DFT results

Compound  Method  Remark  Result
glassy P$_{5}$Te$_{49}$Se$_{46}$  r2SCAN+rVV10  a learned potential made the glass; this method failed its lab check; its conductivities tend to be low  κ$_{AF}$ at room temperature 0.135 W/(m K); thermal diffusivity at room temperature 0.111 mm²/s
glassy Ge$_{7}$Te$_{38}$S$_{55}$  r2SCAN+rVV10  a learned potential made the glass  c$_{v}$ (harmonic, 100 K) 0.225 J g⁻¹ K⁻¹; c$_{v}$ (harmonic, 150 K) 0.271 J g⁻¹ K⁻¹; c$_{v}$ (harmonic, 200 K) 0.297 J g⁻¹ K⁻¹; c$_{v}$ (harmonic, 250 K) 0.313 J g⁻¹ K⁻¹; c$_{v}$ (harmonic, 300 K) 0.323 J g⁻¹ K⁻¹; c$_{v}$ (harmonic, 400 K) 0.334 J g⁻¹ K⁻¹